Relaxed structures from a DFT study of the ligand transfer F* + Ga(CH3)3 → CH3* + GaF(CH3)2, which hands CH3 to a top Sn atom (originally bonded to 6 F) on SnF4(001)

They can include metastable forms and reference structures, such as a clean host or a free molecule. Learned potentials proposed many of the starting structures, and made any amorphous part.

A slab (C3F120GaH9Sn30), relaxed in r2SCAN+rVV10 with the first 40 atoms held:
163
Lattice="12.8433 0 0 0.0001 12.8432 0 0 0 27.5" pbc="T T F"
F 6.421 -0.001 6
F 2.568 1.284 6
F 11.558 2.568 6
F 7.705 3.852 6
F 3.853 5.136 6
F 0 6.421 6
F 8.99 7.705 6
F 5.137 8.99 6
F 1.284 10.274 6
F 10.274 11.558 6
Sn 6.421 -0.001 7.871
F 4.495 0.642 7.851
F 10.916 0.641 7.852
Sn 2.568 1.284 7.872
F 0.641 1.926 7.852
F 7.064 1.926 7.851
Sn 11.558 2.568 7.872
F 3.21 3.21 7.852
F 9.632 3.211 7.852
Sn 7.705 3.852 7.871
F 5.779 4.495 7.852
F 12.201 4.494 7.852
Sn 3.852 5.137 7.871
F 1.926 5.779 7.852
F 8.348 5.779 7.852
Sn -0.001 6.421 7.871
F 4.495 7.063 7.851
F 10.916 7.063 7.852
Sn 8.99 7.705 7.872
F 0.642 8.347 7.852
F 7.063 8.348 7.852
Sn 5.137 8.989 7.871
F 3.21 9.632 7.852
F 9.633 9.632 7.852
Sn 1.284 10.274 7.872
F 5.779 10.916 7.852
F 12.201 10.916 7.852
Sn 10.274 11.558 7.872
F 1.927 12.2 7.852
F 8.348 12.2 7.852
F 0.001 0 9.811
F 6.422 -0.001 9.761
F 2.567 1.284 9.761
F 8.992 1.283 9.804
F 5.135 2.572 9.82
F 11.559 2.568 9.762
F 1.286 3.851 9.813
F 7.705 3.853 9.761
F 3.852 5.138 9.762
F 10.275 5.137 9.812
F 0.001 6.42 9.762
F 6.419 6.42 9.818
F 2.57 7.706 9.82
F 8.989 7.705 9.762
F 5.137 8.988 9.762
F 11.559 8.988 9.814
F 1.284 10.274 9.762
F 7.706 10.271 9.806
F 3.85 11.555 9.82
F 10.275 11.558 9.762
F 4.49 0.643 11.698
F 10.916 0.641 11.701
Sn 8.99 1.284 11.694
F 0.651 1.922 11.711
F 7.064 1.928 11.699
Sn 5.137 2.567 11.711
F 3.212 3.211 11.714
F 9.624 3.212 11.701
Sn 1.285 3.853 11.702
F 5.778 4.494 11.713
F 12.202 4.496 11.703
Sn 10.274 5.136 11.702
F 1.931 5.778 11.711
F 8.347 5.775 11.707
Sn 6.421 6.419 11.708
F 4.496 7.063 11.715
F 10.917 7.062 11.705
Sn 2.569 7.706 11.71
F 0.643 8.349 11.71
F 7.061 8.348 11.709
Sn 11.559 8.989 11.704
F 3.209 9.633 11.714
F 9.631 9.629 11.702
Sn 7.705 10.272 11.696
F 5.779 10.913 11.701
F 12.209 10.912 11.702
Sn 3.853 11.558 11.711
F 1.927 12.199 11.713
F 8.345 12.201 11.699
Sn 0 12.841 11.7
F 6.379 0.015 13.615
F 8.976 1.279 13.586
F 5.144 2.559 13.604
F 11.538 2.574 13.616
F 1.286 3.85 13.593
F 10.269 5.136 13.593
F 6.425 6.423 13.6
F 12.84 6.424 13.643
F 2.57 7.703 13.602
F 8.996 7.703 13.639
F 11.56 8.991 13.596
F 7.7 10.283 13.587
F 10.29 11.548 13.62
F 3.862 11.561 13.604
F 0.003 12.84 13.591
F 2.621 1.266 13.662
F 7.688 3.844 13.661
F 3.869 5.125 13.668
F 5.127 9.007 13.659
F 1.297 10.273 13.672
F 10.911 0.641 15.53
Sn 2.562 1.285 15.55
F 0.635 1.926 15.478
Sn 11.558 2.567 15.506
F 9.629 3.198 15.547
Sn 7.707 3.853 15.55
F 12.192 4.494 15.543
F 1.923 5.77 15.549
Sn 0 6.418 15.532
Sn 8.992 7.706 15.529
F 7.071 8.362 15.539
Sn 5.14 8.989 15.548
F 9.638 9.632 15.549
Sn 10.276 11.558 15.509
F 8.344 12.199 15.479
Sn 6.427 12.841 15.502
F 7.053 1.918 15.586
F 3.221 3.205 15.577
F 5.784 4.497 15.607
Sn 3.854 5.136 15.558
F 8.346 5.78 15.56
F 4.501 7.064 15.563
F 10.916 7.062 15.562
F 0.641 8.343 15.567
F 3.213 9.623 15.605
Sn 1.286 10.271 15.561
F 5.773 10.93 15.58
F 12.2 10.923 15.567
F 1.937 12.196 15.576
F 4.506 0.636 15.657
F 2.414 1.335 17.414
F 11.581 2.55 17.379
F 7.764 3.851 17.422
F 3.82 5.175 17.429
F -0.001 6.404 17.405
F 8.981 7.712 17.402
F 5.189 8.966 17.42
F 1.245 10.264 17.433
F 10.225 11.584 17.382
F 6.595 12.782 17.396
H 4.97 2.376 17.602
H 3.874 11.788 17.608
C 5.046 2.291 18.691
C 3.941 11.85 18.7
H 5.898 2.89 19.013
H 4.135 2.728 19.105
H 4.23 10.866 19.069
H 2.939 12.083 19.064
Ga 5.235 0.401 19.205
H 7.575 0.466 20.242
C 6.649 12.801 20.514
H 6.816 11.726 20.565
H 6.334 0.319 21.495

A slab (C3F120GaH9Sn30), relaxed in r2SCAN+rVV10 with the first 40 atoms held:
163
Lattice="12.8433 0 0 0.0001 12.8432 0 0 0 27.5" pbc="T T F"
F 6.421 -0.001 6
F 2.568 1.284 6
F 11.558 2.568 6
F 7.705 3.852 6
F 3.853 5.136 6
F 0 6.421 6
F 8.99 7.705 6
F 5.137 8.99 6
F 1.284 10.274 6
F 10.274 11.558 6
Sn 6.421 -0.001 7.871
F 4.495 0.642 7.851
F 10.916 0.641 7.852
Sn 2.568 1.284 7.872
F 0.641 1.926 7.852
F 7.064 1.926 7.851
Sn 11.558 2.568 7.872
F 3.21 3.21 7.852
F 9.632 3.211 7.852
Sn 7.705 3.852 7.871
F 5.779 4.495 7.852
F 12.201 4.494 7.852
Sn 3.852 5.137 7.871
F 1.926 5.779 7.852
F 8.348 5.779 7.852
Sn -0.001 6.421 7.871
F 4.495 7.063 7.851
F 10.916 7.063 7.852
Sn 8.99 7.705 7.872
F 0.642 8.347 7.852
F 7.063 8.348 7.852
Sn 5.137 8.989 7.871
F 3.21 9.632 7.852
F 9.633 9.632 7.852
Sn 1.284 10.274 7.872
F 5.779 10.916 7.852
F 12.201 10.916 7.852
Sn 10.274 11.558 7.872
F 1.927 12.2 7.852
F 8.348 12.2 7.852
F -0.001 0.001 9.82
F 2.567 1.283 9.762
F 8.993 1.28 9.818
F 5.132 2.566 9.818
F 11.56 2.569 9.762
F 1.285 3.85 9.817
F 7.706 3.853 9.762
F 3.852 5.137 9.761
F 10.277 5.138 9.803
F 0 6.42 9.762
F 6.422 6.424 9.802
F 2.567 7.707 9.813
F 8.99 7.706 9.762
F 5.137 8.991 9.762
F 11.56 8.99 9.815
F 1.284 10.276 9.762
F 7.705 10.275 9.812
F 3.853 11.56 9.814
F 10.274 11.558 9.762
F 6.421 12.841 9.761
Sn -0.001 0 11.71
F 4.494 0.643 11.714
F 10.914 0.639 11.714
Sn 8.99 1.284 11.709
F 0.642 1.927 11.715
F 7.061 1.919 11.695
Sn 5.138 2.568 11.708
F 3.211 3.208 11.713
F 9.636 3.209 11.699
Sn 1.285 3.852 11.707
F 5.775 4.496 11.696
F 12.201 4.493 11.708
Sn 10.275 5.137 11.693
F 1.929 5.778 11.706
F 8.347 5.778 11.699
Sn 6.42 6.421 11.692
F 4.493 7.057 11.7
F 10.919 7.062 11.703
Sn 2.568 7.706 11.703
F 0.642 8.349 11.706
F 7.063 8.347 11.702
Sn 11.559 8.99 11.705
F 3.209 9.633 11.705
F 9.635 9.641 11.703
Sn 7.707 10.274 11.702
F 5.782 10.926 11.712
F 12.199 10.917 11.711
Sn 3.852 11.559 11.703
F 1.927 12.204 11.712
F 8.349 12.201 11.713
F 0.001 0.001 13.602
F 8.986 1.294 13.602
F 5.147 2.577 13.602
F 7.688 3.808 13.602
F 1.282 3.856 13.599
F 10.265 5.13 13.585
F 0.003 6.429 13.64
F 6.423 6.406 13.584
F 2.57 7.7 13.594
F 9 7.728 13.622
F 5.131 8.971 13.619
F 11.558 8.992 13.597
F 1.281 10.269 13.646
F 7.707 10.279 13.593
F 3.856 11.561 13.595
F 6.438 0.052 13.663
F 2.579 1.299 13.668
F 11.545 2.556 13.655
F 3.858 5.121 13.658
F 10.274 11.567 13.674
Sn 11.559 2.57 15.544
Sn 7.707 3.858 15.489
F 12.187 4.501 15.534
Sn 3.851 5.138 15.546
F 8.347 5.775 15.461
Sn 12.841 6.422 15.529
F 4.507 7.06 15.547
F 10.915 7.068 15.546
Sn 8.989 7.706 15.511
F 7.064 8.344 15.533
Sn 5.138 8.989 15.509
F 3.21 9.622 15.549
Sn 1.287 10.274 15.536
F 5.777 10.912 15.486
F 10.924 0.643 15.601
F 4.501 0.657 15.579
Sn 2.569 1.285 15.557
F 0.64 1.931 15.565
F 3.208 3.215 15.601
F 9.618 3.203 15.566
F 5.786 4.483 15.579
F 1.924 5.778 15.563
F 0.642 8.347 15.568
F 9.623 9.63 15.579
F 12.204 10.916 15.569
Sn 10.276 11.559 15.564
F 1.936 12.197 15.552
F 8.351 12.212 15.576
Sn 6.42 12.838 15.55
F 7.066 1.94 15.656
F 2.537 1.257 17.429
F 11.572 2.624 17.416
F 7.774 4.032 17.382
F 3.859 5.188 17.418
F 12.826 6.407 17.402
F 8.962 7.635 17.383
F 5.156 9.008 17.382
F 1.299 10.277 17.409
F 10.285 11.523 17.435
F 6.374 12.701 17.416
H 8.784 1.301 17.622
H 5.348 2.439 17.651
C 8.723 1.376 18.715
C 5.455 2.491 18.74
H 8.465 0.382 19.085
H 5.045 1.561 19.14
H 9.712 1.646 19.082
H 4.847 3.323 19.093
Ga 7.355 2.701 19.208
H 8.911 4.453 20.266
H 7.214 5.001 20.349
C 7.881 4.146 20.452
H 7.809 3.76 21.472

A slab (CF119H3Sn30), relaxed in r2SCAN+rVV10 with the first 40 atoms held:
153
Lattice="12.8433 0 0 0.0001 12.8432 0 0 0 27.5" pbc="T T F"
F 6.421 -0.001 6
F 2.568 1.284 6
F 11.558 2.568 6
F 7.705 3.852 6
F 3.853 5.136 6
F 0 6.421 6
F 8.99 7.705 6
F 5.137 8.99 6
F 1.284 10.274 6
F 10.274 11.558 6
Sn 6.421 -0.001 7.871
F 4.495 0.642 7.851
F 10.916 0.641 7.852
Sn 2.568 1.284 7.872
F 0.641 1.926 7.852
F 7.064 1.926 7.851
Sn 11.558 2.568 7.872
F 3.21 3.21 7.852
F 9.632 3.211 7.852
Sn 7.705 3.852 7.871
F 5.779 4.495 7.852
F 12.201 4.494 7.852
Sn 3.852 5.137 7.871
F 1.926 5.779 7.852
F 8.348 5.779 7.852
Sn -0.001 6.421 7.871
F 4.495 7.063 7.851
F 10.916 7.063 7.852
Sn 8.99 7.705 7.872
F 0.642 8.347 7.852
F 7.063 8.348 7.852
Sn 5.137 8.989 7.871
F 3.21 9.632 7.852
F 9.633 9.632 7.852
Sn 1.284 10.274 7.872
F 5.779 10.916 7.852
F 12.201 10.916 7.852
Sn 10.274 11.558 7.872
F 1.927 12.2 7.852
F 8.348 12.2 7.852
F 6.42 0 9.761
F 12.842 0 9.809
F 2.57 1.283 9.762
F 8.979 1.279 9.828
F 5.141 2.557 9.827
F 11.555 2.568 9.761
F 7.704 3.85 9.761
F 1.283 3.852 9.81
F 3.852 5.134 9.761
F 10.273 5.138 9.809
F -0.001 6.421 9.761
F 6.422 6.421 9.808
F 2.568 7.704 9.809
F 8.99 7.709 9.761
F 5.137 8.992 9.761
F 11.56 8.991 9.809
F 1.287 10.274 9.761
F 7.7 10.286 9.826
F 3.864 11.563 9.824
F 10.272 11.559 9.761
Sn -0.001 0 11.699
F 4.505 0.638 11.736
F 10.916 0.641 11.699
Sn 8.989 1.285 11.717
F 0.63 1.93 11.695
F 7.059 1.916 11.735
Sn 5.136 2.568 11.716
F 3.208 3.21 11.7
F 9.631 3.213 11.7
Sn 1.282 3.852 11.7
F 5.78 4.495 11.699
F 12.2 4.498 11.699
Sn 10.273 5.138 11.699
F 1.923 5.779 11.699
F 8.35 5.787 11.696
Sn 6.421 6.421 11.698
F 4.491 7.053 11.693
F 10.919 7.064 11.699
Sn 2.568 7.704 11.699
F 0.642 8.345 11.699
F 7.062 8.347 11.697
Sn 11.56 8.991 11.699
F 3.21 9.629 11.697
F 9.635 9.635 11.698
Sn 7.706 10.275 11.716
F 5.782 10.928 11.738
F 12.209 10.914 11.696
Sn 3.852 11.558 11.713
F 1.924 12.201 11.696
F 8.337 12.205 11.737
F 12.842 0 13.59
F 2.518 1.297 13.619
F 9.021 1.301 13.606
F 5.12 2.598 13.605
F 11.566 2.579 13.64
F 1.279 3.859 13.591
F 7.712 3.888 13.625
F 3.842 5.147 13.639
F 10.28 5.142 13.59
F 0.002 6.421 13.648
F 6.421 6.421 13.589
F 2.562 7.702 13.59
F 9 7.704 13.634
F 5.124 8.943 13.619
F 11.562 8.984 13.589
F 7.721 10.243 13.604
F 1.278 10.265 13.638
F 3.819 11.542 13.601
F 10.311 11.549 13.628
F 6.429 0.007 13.799
F 4.435 0.645 15.53
Sn 2.544 1.286 15.509
Sn 11.546 2.577 15.529
F 3.191 3.212 15.547
Sn 7.704 3.876 15.516
Sn 3.844 5.129 15.527
Sn -0.001 6.422 15.536
Sn 8.997 7.716 15.522
Sn 5.137 8.969 15.51
Sn 1.294 10.269 15.527
F 5.772 10.863 15.532
Sn 10.294 11.559 15.519
F 10.941 0.641 15.554
F 0.628 1.941 15.575
F 7.073 1.981 15.566
F 9.631 3.234 15.55
F 5.779 4.523 15.553
F 12.202 4.497 15.568
F 1.923 5.78 15.569
F 8.358 5.794 15.556
F 4.477 7.055 15.574
F 10.919 7.064 15.557
F 0.642 8.347 15.567
F 7.062 8.321 15.552
F 3.21 9.614 15.551
F 9.65 9.632 15.555
F 12.211 10.9 15.566
F 1.895 12.206 15.554
F 8.397 12.187 15.563
Sn 6.415 0 15.693
F 2.575 1.286 17.39
F 11.519 2.571 17.404
F 7.708 3.881 17.396
F 3.851 5.107 17.402
F 12.838 6.423 17.41
F 8.998 7.725 17.397
F 5.148 8.99 17.391
F 1.316 10.279 17.402
F 10.296 11.561 17.399
C 6.394 0.011 17.791
H 7.388 0.293 18.129
H 5.648 0.737 18.107
H 6.132 11.852 18.125

A slab (C3F120GaH9Sn30), relaxed in r2SCAN+rVV10 with the first 40 atoms held:
163
Lattice="12.8433 0 0 0.0001 12.8432 0 0 0 27.5" pbc="T T F"
F 6.421 -0.001 6
F 2.568 1.284 6
F 11.558 2.568 6
F 7.705 3.852 6
F 3.853 5.136 6
F 0 6.421 6
F 8.99 7.705 6
F 5.137 8.99 6
F 1.284 10.274 6
F 10.274 11.558 6
Sn 6.421 -0.001 7.871
F 4.495 0.642 7.851
F 10.916 0.641 7.852
Sn 2.568 1.284 7.872
F 0.641 1.926 7.852
F 7.064 1.926 7.851
Sn 11.558 2.568 7.872
F 3.21 3.21 7.852
F 9.632 3.211 7.852
Sn 7.705 3.852 7.871
F 5.779 4.495 7.852
F 12.201 4.494 7.852
Sn 3.852 5.137 7.871
F 1.926 5.779 7.852
F 8.348 5.779 7.852
Sn -0.001 6.421 7.871
F 4.495 7.063 7.851
F 10.916 7.063 7.852
Sn 8.99 7.705 7.872
F 0.642 8.347 7.852
F 7.063 8.348 7.852
Sn 5.137 8.989 7.871
F 3.21 9.632 7.852
F 9.633 9.632 7.852
Sn 1.284 10.274 7.872
F 5.779 10.916 7.852
F 12.201 10.916 7.852
Sn 10.274 11.558 7.872
F 1.927 12.2 7.852
F 8.348 12.2 7.852
F 0.002 0 9.801
F 2.571 1.282 9.762
F 8.977 1.283 9.834
F 5.137 2.546 9.834
F 11.556 2.568 9.761
F 1.284 3.847 9.805
F 7.702 3.85 9.761
F 3.854 5.133 9.761
F 10.271 5.136 9.809
F 0 6.421 9.76
F 6.424 6.426 9.807
F 2.572 7.706 9.8
F 8.988 7.71 9.761
F 5.139 8.993 9.761
F 11.56 8.991 9.797
F 1.288 10.276 9.761
F 7.69 10.285 9.829
F 10.271 11.56 9.761
F 6.421 12.842 9.761
F 3.872 11.567 9.852
Sn 12.842 0.001 11.69
F 10.917 0.644 11.693
Sn 8.989 1.286 11.724
F 0.632 1.93 11.696
F 7.058 1.913 11.743
Sn 5.136 2.567 11.723
F 3.206 3.205 11.704
F 9.628 3.215 11.704
Sn 1.282 3.852 11.695
F 5.782 4.494 11.69
F 12.201 4.5 11.694
Sn 10.274 5.139 11.7
F 1.923 5.777 11.685
F 8.35 5.785 11.698
Sn 6.42 6.42 11.697
F 4.492 7.057 11.693
F 10.924 7.063 11.688
Sn 2.568 7.702 11.69
F 0.642 8.348 11.683
F 7.054 8.35 11.711
Sn 11.56 8.99 11.687
F 3.216 9.626 11.697
F 9.638 9.636 11.685
Sn 7.708 10.276 11.718
F 12.21 10.914 11.69
Sn 3.851 11.555 11.743
F 1.927 12.207 11.702
F 8.333 12.207 11.734
F 4.511 0.632 11.768
F 5.783 10.929 11.769
F 12.831 0 13.58
F 2.523 1.283 13.629
F 9.029 1.3 13.612
F 5.124 2.615 13.61
F 11.566 2.594 13.642
F 1.276 3.872 13.586
F 7.712 3.87 13.644
F 10.287 5.142 13.591
F 3.852 5.157 13.638
F 6.422 6.41 13.586
F 12.832 6.439 13.649
F 2.537 7.682 13.578
F 9.034 7.699 13.62
F 11.572 8.991 13.577
F 7.75 10.244 13.603
F 1.327 10.269 13.605
F 3.803 11.531 13.637
F 10.299 11.561 13.628
F 5.066 8.955 13.652
F 6.451 0.015 13.844
F 4.464 0.721 15.522
Sn 2.56 1.289 15.52
Sn 11.56 2.587 15.53
F 3.167 3.233 15.532
Sn 7.706 3.869 15.535
Sn 3.847 5.138 15.526
F 8.361 5.791 15.548
Sn 0 6.446 15.535
Sn 8.988 7.72 15.508
F 7.062 8.318 15.472
Sn 5.131 8.986 15.543
Sn 1.324 10.288 15.492
F 5.836 10.84 15.488
F 12.236 10.896 15.512
Sn 10.309 11.562 15.517
F 1.802 12.237 15.545
F 10.955 0.648 15.559
F 0.639 1.953 15.563
F 7.092 1.97 15.624
F 9.643 3.24 15.571
F 5.774 4.503 15.578
F 12.214 4.514 15.586
F 1.931 5.825 15.557
F 4.522 7.044 15.595
F 10.912 7.062 15.588
F 0.598 8.396 15.576
F 3.125 9.397 15.585
F 9.669 9.632 15.557
F 8.416 12.191 15.633
Sn 6.403 12.826 15.737
F 3.701 11.294 17.311
F 2.556 1.344 17.399
F 11.552 2.57 17.407
F 7.725 3.91 17.416
F 3.82 5.116 17.403
F 0.032 6.467 17.411
F 8.953 7.744 17.384
F 5.308 8.919 17.412
F 1.18 10.303 17.407
F 10.399 11.542 17.398
C 6.399 12.81 17.832
H 6.348 11.768 18.139
H 7.313 0.449 18.169
H 5.51 0.507 18.151
H 2.991 8.251 18.486
Ga 2.778 10.766 18.823
H 1.263 12.77 19.129
C 3.092 8.925 19.337
H 4.093 8.79 19.746
C 2.044 12.309 19.734
H 2.813 0.22 19.902
H 2.363 8.635 20.095
H 1.619 12.017 20.694

A slab (C3F120GaH9Sn30), relaxed in r2SCAN+rVV10 with the first 40 atoms held:
163
Lattice="12.8433 0 0 0.0001 12.8432 0 0 0 27.5" pbc="T T F"
F 6.421 -0.001 6
F 2.568 1.284 6
F 11.558 2.568 6
F 7.705 3.852 6
F 3.853 5.136 6
F 0 6.421 6
F 8.99 7.705 6
F 5.137 8.99 6
F 1.284 10.274 6
F 10.274 11.558 6
Sn 6.421 -0.001 7.871
F 4.495 0.642 7.851
F 10.916 0.641 7.852
Sn 2.568 1.284 7.872
F 0.641 1.926 7.852
F 7.064 1.926 7.851
Sn 11.558 2.568 7.872
F 3.21 3.21 7.852
F 9.632 3.211 7.852
Sn 7.705 3.852 7.871
F 5.779 4.495 7.852
F 12.201 4.494 7.852
Sn 3.852 5.137 7.871
F 1.926 5.779 7.852
F 8.348 5.779 7.852
Sn -0.001 6.421 7.871
F 4.495 7.063 7.851
F 10.916 7.063 7.852
Sn 8.99 7.705 7.872
F 0.642 8.347 7.852
F 7.063 8.348 7.852
Sn 5.137 8.989 7.871
F 3.21 9.632 7.852
F 9.633 9.632 7.852
Sn 1.284 10.274 7.872
F 5.779 10.916 7.852
F 12.201 10.916 7.852
Sn 10.274 11.558 7.872
F 1.927 12.2 7.852
F 8.348 12.2 7.852
F 0.005 0.004 9.795
F 2.575 1.28 9.762
F 8.978 1.285 9.825
F 5.142 2.544 9.831
F 11.554 2.568 9.761
F 1.279 3.835 9.799
F 7.701 3.851 9.762
F 3.856 5.138 9.761
F 10.273 5.14 9.811
F 0.002 6.419 9.76
F 6.418 6.432 9.822
F 2.585 7.71 9.779
F 8.982 7.71 9.761
F 5.138 8.991 9.761
F 11.554 8.988 9.789
F 1.292 10.274 9.762
F 7.681 10.279 9.843
F 10.268 11.563 9.761
F 6.423 12.841 9.761
F 3.88 11.552 9.861
F 10.923 0.642 11.695
Sn 8.994 1.285 11.714
F 0.631 1.927 11.695
Sn 5.136 2.563 11.72
F 3.208 3.209 11.695
F 9.631 3.215 11.699
Sn 1.282 3.848 11.69
F 5.772 4.492 11.693
F 12.202 4.502 11.696
Sn 10.273 5.14 11.702
F 1.924 5.767 11.653
F 8.353 5.795 11.697
Sn 6.42 6.419 11.712
F 4.499 7.087 11.726
F 10.92 7.065 11.696
Sn 2.564 7.695 11.667
F 0.637 8.343 11.651
F 7.028 8.359 11.749
Sn 11.559 8.99 11.679
F 3.236 9.612 11.726
F 9.64 9.63 11.677
Sn 7.711 10.273 11.732
F 12.194 10.921 11.669
F 1.934 12.208 11.687
F 8.337 12.209 11.731
Sn 0.004 12.84 11.685
F 4.522 0.623 11.764
F 7.059 1.907 11.753
F 5.783 10.916 11.792
Sn 3.857 11.546 11.752
F 2.485 7.638 13.546
F 1.26 10.266 13.527
F 2.536 1.322 13.601
F 9.033 1.302 13.602
F 5.115 2.596 13.608
F 11.578 2.581 13.643
F 1.278 3.878 13.581
F 7.716 3.906 13.626
F 10.288 5.131 13.592
F 6.414 6.398 13.598
F 9.017 7.696 13.645
F 11.573 9.011 13.571
F 7.813 10.26 13.612
F 3.771 11.556 13.644
F 0.019 12.836 13.576
F 3.835 5.157 13.654
F 12.813 6.465 13.658
F 10.334 11.574 13.654
F 5.062 9.181 13.933
F 6.43 12.752 13.869
Sn 1.321 10.271 15.412
F 4.455 0.637 15.543
Sn 2.58 1.314 15.489
F 7.056 1.983 15.514
Sn 11.563 2.594 15.53
Sn 7.696 3.876 15.516
Sn 3.847 5.208 15.541
Sn 12.802 6.466 15.543
Sn 8.927 7.742 15.533
F 7.006 8.258 15.507
F 2.971 9.173 15.48
Sn 10.325 11.57 15.542
F 1.93 12.194 15.501
F 11.02 0.641 15.588
F 0.655 1.954 15.571
F 9.635 3.218 15.559
F 3.192 3.251 15.574
F 5.768 4.53 15.589
F 12.214 4.52 15.575
F 8.375 5.78 15.602
F 1.908 5.868 15.581
F 4.507 7.103 15.618
F 10.866 7.06 15.594
F 0.454 8.451 15.642
F 9.65 9.656 15.565
F 12.279 10.947 15.579
F 8.498 12.368 15.682
Sn 5.096 9.115 15.832
F 6.302 10.755 15.756
Sn 6.456 12.827 15.758
F 4.128 10.607 16.989
F 2.562 1.242 17.375
F 11.558 2.603 17.408
F 7.701 3.818 17.4
F 3.801 5.138 17.419
F 12.837 6.461 17.422
F 8.964 7.781 17.411
F 1.412 10.413 17.356
F 10.402 11.513 17.423
F 5.487 8.578 17.615
H 2.736 7.706 17.661
C 6.373 0.147 17.848
H 5.326 0.209 18.135
H 6.91 1.052 18.126
H 6.842 12.101 18.263
Ga 3.076 10.039 18.594
C 2.771 8.141 18.659
H 1.804 7.962 19.133
H 3.012 12.51 19.057
H 3.551 7.63 19.22
C 3.228 11.631 19.663
H 4.237 11.71 20.07
H 2.527 11.597 20.497

A slab (CF119H3Sn30), relaxed in r2SCAN+rVV10 with the first 40 atoms held:
153
Lattice="12.8433 0 0 0.0001 12.8432 0 0 0 27.5" pbc="T T F"
F 6.421 -0.001 6
F 2.568 1.284 6
F 11.558 2.568 6
F 7.705 3.852 6
F 3.853 5.136 6
F 0 6.421 6
F 8.99 7.705 6
F 5.137 8.99 6
F 1.284 10.274 6
F 10.274 11.558 6
Sn 6.421 -0.001 7.871
F 4.495 0.642 7.851
F 10.916 0.641 7.852
Sn 2.568 1.284 7.872
F 0.641 1.926 7.852
F 7.064 1.926 7.851
Sn 11.558 2.568 7.872
F 3.21 3.21 7.852
F 9.632 3.211 7.852
Sn 7.705 3.852 7.871
F 5.779 4.495 7.852
F 12.201 4.494 7.852
Sn 3.852 5.137 7.871
F 1.926 5.779 7.852
F 8.348 5.779 7.852
Sn -0.001 6.421 7.871
F 4.495 7.063 7.851
F 10.916 7.063 7.852
Sn 8.99 7.705 7.872
F 0.642 8.347 7.852
F 7.063 8.348 7.852
Sn 5.137 8.989 7.871
F 3.21 9.632 7.852
F 9.633 9.632 7.852
Sn 1.284 10.274 7.872
F 5.779 10.916 7.852
F 12.201 10.916 7.852
Sn 10.274 11.558 7.872
F 1.927 12.2 7.852
F 8.348 12.2 7.852
F 6.421 0 9.761
F 2.571 1.283 9.762
F 8.978 1.28 9.825
F 5.142 2.557 9.824
F 11.555 2.568 9.761
F 7.704 3.85 9.761
F 1.282 3.853 9.809
F 3.852 5.134 9.761
F 10.275 5.138 9.809
F 0 6.421 9.761
F 6.421 6.422 9.809
F 2.569 7.704 9.809
F 8.99 7.709 9.761
F 5.138 8.992 9.761
F 11.56 8.991 9.81
F 1.287 10.274 9.761
F 7.702 10.284 9.828
F 3.863 11.564 9.826
F 10.272 11.559 9.762
F 0 12.842 9.809
Sn 0 0 11.699
F 4.506 0.638 11.737
F 10.917 0.64 11.697
Sn 8.99 1.284 11.715
F 0.632 1.929 11.694
F 7.059 1.915 11.737
Sn 5.136 2.568 11.713
F 3.207 3.209 11.696
F 9.632 3.213 11.699
Sn 1.283 3.852 11.699
F 5.78 4.496 11.696
F 12.201 4.498 11.7
Sn 10.274 5.138 11.699
F 1.923 5.779 11.699
F 8.351 5.79 11.693
Sn 6.422 6.421 11.699
F 4.492 7.055 11.697
F 10.919 7.063 11.699
Sn 2.569 7.704 11.699
F 0.642 8.344 11.699
F 7.063 8.347 11.7
Sn 11.56 8.99 11.699
F 3.213 9.629 11.698
F 9.635 9.632 11.701
Sn 7.706 10.274 11.718
F 5.783 10.926 11.735
F 12.209 10.913 11.697
Sn 3.853 11.557 11.716
F 1.926 12.201 11.698
F 8.338 12.204 11.736
F 0 0 13.59
F 2.521 1.298 13.62
F 9.021 1.301 13.603
F 5.12 2.599 13.601
F 11.568 2.575 13.639
F 1.28 3.858 13.59
F 7.718 3.904 13.618
F 3.843 5.137 13.636
F 10.281 5.141 13.59
F -0.001 6.422 13.647
F 6.421 6.421 13.59
F 2.562 7.701 13.59
F 8.999 7.694 13.641
F 5.13 8.955 13.628
F 11.563 8.983 13.59
F 7.723 10.243 13.606
F 1.281 10.262 13.637
F 3.822 11.542 13.604
F 10.313 11.551 13.626
F 6.426 12.826 13.798
F 4.444 0.657 15.531
Sn 2.547 1.283 15.511
F 7.072 1.979 15.522
Sn 11.549 2.575 15.528
F 9.634 3.233 15.545
Sn 7.706 3.873 15.508
Sn 3.846 5.126 15.525
Sn 0 6.421 15.536
Sn 8.998 7.714 15.529
Sn 5.137 8.966 15.519
F 9.654 9.63 15.549
Sn 1.295 10.266 15.525
Sn 10.298 11.558 15.517
F 1.902 12.2 15.548
F 10.944 0.64 15.558
F 0.631 1.938 15.578
F 3.185 3.211 15.555
F 5.781 4.519 15.553
F 12.205 4.495 15.564
F 1.926 5.782 15.563
F 8.359 5.79 15.581
F 4.482 7.049 15.559
F 10.917 7.058 15.567
F 0.638 8.346 15.566
F 7.064 8.323 15.555
F 3.209 9.607 15.554
F 5.764 10.863 15.571
F 12.215 10.903 15.563
F 8.404 12.194 15.562
Sn 6.421 0.001 15.691
F 2.57 1.267 17.392
F 11.524 2.574 17.402
F 7.701 3.839 17.389
F 3.852 5.112 17.4
F 0.002 6.419 17.409
F 8.993 7.741 17.404
F 5.137 8.956 17.399
F 1.314 10.277 17.4
F 10.298 11.551 17.397
C 6.424 0.01 17.789
H 5.389 0.048 18.121
H 6.974 0.89 18.114
H 6.912 11.939 18.12
